Computed values

With rVV10, we obtain for tetragonal AgCdSb3 (space group I4mm, tetragonal) (remark: doubtful) a density of states within about 0.2 eV of the Fermi energy of 0.471 states/eV per atom.